Crystal	System	Theory	Remark	Result
3C-SiC:O (F-43m, [O] = 3.0×10²¹ cm⁻³, 6.25% of Si sites)	neutral dopant superlattice, r2SCAN cell parameters of the undoped host, mm2 (C$_{2v}$) symmetry at the dopant, SOC excluded	r2SCAN	not checked against measurements	calculated mean energy of the second-lowest majority-spin in-gap impurity band relative to the VBM 0.51 eV; calculated lowest energy of the second-lowest majority-spin impurity band in the forbidden gap, measured from the valence-band maximum 0.36 eV; calculated top of the second-lowest majority-spin impurity band in the gap above the valence band edge 0.70 eV; fractional occupancy of the second-lowest impurity band in the band gap, majority spin 100 %; O weight of the second-lowest majority-spin in-gap impurity band 22 %; projection of the second-lowest majority-spin in-gap impurity band onto the atoms adjacent to O 44 %
c-BN:Si (F-43m) with Si_N on 3.12% of N sites, 2.7×10²¹ cm⁻³	periodically repeated neutral impurity with 3m point symmetry, at the pure host's r2SCAN lattice constants, SOC not included	TASK on r2SCAN geometries	not checked against measurements; another form is close in energy, and other methods may prefer it	calculated mean energy of the second-lowest majority-spin in-gap impurity band relative to the VBM 1.91 eV; calculated lowest energy of the second-lowest majority-spin impurity band in the forbidden gap, measured from the valence-band maximum 1.73 eV; calculated top of the second-lowest majority-spin impurity band in the gap above the valence band edge 2.15 eV; fractional occupancy of the second-lowest impurity band in the band gap, majority spin 100 %; Si weight of the second-lowest majority-spin in-gap impurity band 26 %; projection of the second-lowest majority-spin in-gap impurity band onto the atoms adjacent to Si 29 %
GaAlAs$_2$ (P-4m2) doped with oxygen to 3.4×10²⁰ cm⁻³ (1.56% of the arsenic sites)	ordered alloy, periodic array of neutral dopants, at the undoped r2SCAN lattice, site symmetry mm2, no spin-orbit coupling	LAK on r2SCAN geometries	not checked against measurements; another form is close in energy, and other methods may prefer it	calculated mean energy of the second-lowest majority-spin in-gap impurity band relative to the VBM 1.53 eV; calculated lowest energy of the second-lowest majority-spin impurity band in the forbidden gap, measured from the valence-band maximum 1.43 eV; calculated top of the second-lowest majority-spin impurity band in the gap above the valence band edge 1.69 eV; fractional occupancy of the second-lowest impurity band in the band gap, majority spin 0.0 %; O weight of the second-lowest majority-spin in-gap impurity band 4 %; projection of the second-lowest majority-spin in-gap impurity band onto the atoms adjacent to O 48 %